Cu2BeGeS4 (I-42m) was studied in r2SCAN, where its bulk modulus equals 89 GPa.
Rh2WO6 (P42/mnm) was studied in r2SCAN+U, where its bulk modulus equals 257 GPa.
Ca2MgZn4ON4 (P21/m) was studied in r2SCAN, where its bulk modulus equals 132 GPa.
Within r2SCAN, Ca2LuInSe4 (Cmmm) is found to have a bulk modulus of 49 GPa.
Within r2SCAN, Co3BO6 (Pnma) is found to have a bulk modulus of 232 GPa.
Li2BeGeS4 (I-4) was studied in r2SCAN, where its bulk modulus equals 52 GPa.
Li7MgTe2 (R3m) was studied in r2SCAN+rVV10, where its bulk modulus equals 22 GPa.
Y9HgTaMo5O32 (P2) was studied in r2SCAN, where its bulk modulus equals 115 GPa.
TiW3Re4 (Im-3m) was studied in r2SCAN, where its bulk modulus equals 329 GPa.
Within r2SCAN+U, Na2NiTiO4 (Pbcm) is found to have a bulk modulus of 126 GPa.
LaCo4Sn3Sb9 (P1) was studied in r2SCAN+rVV10, where its bulk modulus equals 97 GPa.
ScHf5CuTe2 (Amm2) was studied in r2SCAN+rVV10, where its bulk modulus equals 121 GPa.
Zn3Ga9O16 (P-4m2) was studied in r2SCAN, where its bulk modulus equals 193 GPa.
Within r2SCAN+rVV10, LiIn4AlSe3S5 (R3m) is found to have a bulk modulus of 67 GPa.
Within r2SCAN+U, double perovskite La2NiTiO6 is found to have a bulk modulus of 169 GPa.
Within r2SCAN, CsAgF2 (P4/mmm) is found to have a bulk modulus of 37 GPa.